* rock-salt magnesium oxide, Hg incorporated on the Mg sublattice, charge -1, spin 1/2, about Oh symmetry, nucleus: Mg with 6 O at 2.08 to 2.10 Å, 5.95 Å from the atom with the most spin, mean of 12 alike: DD-PBE0 on HSE06 geometries quadrupole coupling eQVzz/h of ²⁵Mg -0.81 MHz, net spin on the atom (in its Voronoi cell) 0.001 electrons